Simulation summary

Q: What does r2SCAN+rVV10 give for PaLaSe4 (space group P4/mmm, no. 123)?
A: The electron density of states mass is 3.1 m_e, the effective density of conduction states at 300 K is 1.4e+20 per cm³, the distance to the next conduction band is 0.16 eV, the hole mass is 0.44 m_e, the hole density of states mass is 0.53 m_e and the effective density of valence states at 300 K is 9.6e+18 per cm³.

Task: estimate the r2SCAN+U result for C8H8N2Na2O14U (space group P-1).
Answer: electron density of states mass 12 m_e, effective density of conduction states at 300 K 1e+21 per cm³, distance to the next conduction band 0.10 eV, hole mass 21 m_e, hole density of states mass 13 m_e and effective density of valence states at 300 K 1.2e+21 per cm³